Simulation summary

amorphous W2N with one added Mg atom, initially placed in the largest voids and relaxed, averaged over sites by RPBE on r2SCAN geometries (remark: not checked against measurements; a learned potential made the glass; the glass settled further at some sites; an estimate, as the glass settled further at some sites) => solution energy referenced to bulk Mg -0.02 eV
an As vacancy near the interface of pseudomorphic In0.5Al0.5As on In0.5Ga0.5As(001), 5.1 Å into the In0.5Al0.5As from interface 1, at a site bonded to 2 Al + 2 In by TASK (remark: one site in one model; one charge is only metastable; the defect moves or rebonds away from this site; not converged with the cell's size; the same calculation in HSE06 missed its lab check) => trap energy E_T − E_V for the -1/-3 transition, with respect to the In0.5Ga0.5As valence band 1.24 eV
3C-SiC (space group F-43m), C on Si's site next to N on C's site, 3C polytype, charge +1, C3v symmetry, local vibrational mode: the only one, 2-fold degenerate by RPBE at r2SCAN's lattice (remark: may lie within the host's longitudinal optical band) => harmonic vibrational frequency 1000 cm⁻¹
anion-doped polar o-ZrO2 with 3.12% of the anion sites occupied by N and 1.56% of the O sites vacant as charge compensation, Zr32O61N2 supercell of a (001) film at -2% biaxial strain, uniform switching path where polar and spacer layers trade places in function by HSE06 on r2SCAN+rVV10 geometries => calculated VBM–CBM gap (at the transition state) 4.32 eV
gaseous WH2Cl, name: chlorodihydridotungsten by binary-encounter-Bethe (BEB) theory on G0W0 levels//ωB97X-D3(BJ) (remark: not checked against measurements) => total ionisation cross section σ_ion for 70 eV electrons 10.4 Å², total ionisation cross section σ_ion for 100 eV electrons 9.88 Å², total ionisation cross section σ_ion for 200 eV electrons 7.57 Å², total ionisation cross section σ_ion for 500 eV electrons 4.33 Å², total ionisation cross section σ_ion for 1000 eV electrons 2.60 Å²
Si, Au_Si–Bi_Si complex, charge -1, spin 1/2, about C1 symmetry, nucleus: Si with 4 Si at 2.32 to 2.36 Å, 6.08 Å from the atom with the most spin by hybrid DFT (HSE06) (remark: the isotropic part lacks core polarization) => isotropic ²⁹Si hyperfine parameter A_iso -20.0 MHz, b(²⁹Si) (A∥ = a + 2b) -2.83 MHz
otherwise clean (110)-oriented InAs surface, reaction C2H5* → H* + C2H4(g) (β-hydride elimination; the group's β H atom goes to a surface As atom that is three or more bonds from its site) at two bonded surface atoms (In-C2H5 and bare As), surface cell area 1.57 nm² by r2SCAN+rVV10 (remark: not checked against measurements) => desorption energy of the gas-phase product 0.53 eV
AlClI(ads) → AlCl(ads) + I(ads) on Al/Cu-terminated θ-CuAl2(101) by RPBE//rev-vdW-DF2 (remark: this method puts whole depositions too far uphill) => reaction energy at infinite separation of the adsorbed species -0.28 eV
amorphous Ga-Zn oxide (Ga:Zn = 1:2), O atom (bonded to 2 Ga and 1 Zn; 3.58 Å from the defect) at interstitial H (charge +1; as a hydroxyl; nearest metals Zn at 2.3 Å, Zn at 2.4 Å, Ga at 2.6 Å, Zn at 2.7 Å and Zn at 3.1 Å) by HSE06 on r2SCAN geometries (remark: such values missed their lab check; a learned potential made the glass; includes a lasting rearrangement of the glass) => ¹⁷O C_Q 4.13 MHz
dissociative attachment of a free electron to OsO3F2 (gas phase, products OsO3F⁻ and F) by CCSD(T)//ωB97X-D3(BJ) (remark: not checked against measurements; some of this molecule's thresholds have a large triples correction) => reaction threshold energy from thermochemistry at 0 K -0.10 eV
bare (0001)-oriented Ru, band of the symmetric W-F stretch of F bonded to W (one mode per cell) at the reacting site before the step WF4* → WF3* + F* (earlier: WF6 dissociates at its bond to F, then the fragment gives F to the face), 1.0 nm² supercell by DFT (PBEsol) (remark: not checked against measurements) => surface-normal component of the infrared intensity per cell 60 km/mol
α-PdCl2(110) surface, reaction Pd* + 2 Cl* + PEt3(g) → Pd vacancy + PdCl2(PEt3)(g) at a top Pd atom (originally bonded to 4 Cl), surface unit cell of 1.55 nm² by rev-vdW-DF2//r2SCAN+rVV10 (remark: not checked against measurements) => overall ΔE per removed atom 1.40 eV
gaseous AlH2(OSiMe3), name: dihydrido(trimethylsiloxo)aluminium by binary-encounter-Bethe (BEB) theory on G0W0 levels//ωB97X-D3(BJ) (remark: this method missed its lab check) => total electron ionization (EI) cross-section maximum 18.2 Å²
GaN, B_Ga–Mn_Ga complex, lowest-energy structure taken separately for each charge by DFT (r2SCAN) (remark: not checked against measurements) => relaxation volume in charge state 0 -12.1 Å³, dE_f/dε for biaxial strain in the (001) plane, tension positive, q = 0 215 meV/%, rate of change of the formation energy with uniaxial-stress tensile strain along [100], q = 0, lowest value over orientations 27 meV/%, strain derivative of the defect formation energy for uniaxial stress along [100] (tensile strain positive), charge state 0, maximum over defect orientations 99 meV/%
amorphous In-Ga-Zn oxide (In:Ga:Zn = 1:3:2), O atom (bonded to 2 Ga and 1 Zn; to 2 Ga and 2 Zn without the defect; 3.20 Å from the defect) at an O vacancy with one H 3.9 Å away (charge -1; as H on metal; the missing O was bonded to 1 Ga and 3 Zn; the metals nearest to the vacant site are Ga at 1.6 Å, Zn at 1.6 Å, Ga at 2.0 Å, Ga at 3.2 Å and Ga at 3.3 Å) by DFT (r2SCAN) (remark: such values missed their lab check; a learned potential made the glass; it may ionize in a larger cell; metals trap two of the electrons, and in HSE06 such forms are almost never as stable as charge +1) => ¹⁷O C_Q -3.71 MHz, quadrupolar asymmetry 0.68
amorphous In-Ga oxide (In:Ga = 3:1), O atom (bonded to 3 In and 1 Ga; 3.93 Å from the defect) at an O vacancy holding one H (charge +1; as H on metal; the missing O was bonded to 3 In and 1 Ga; nearest metals In at 2.0 Å, In at 2.1 Å, Ga at 2.1 Å, In at 2.7 Å and Ga at 3.7 Å) by LAK on r2SCAN geometries (remark: such values missed their lab check; a learned potential made the glass) => ¹⁷O C_Q -2.17 MHz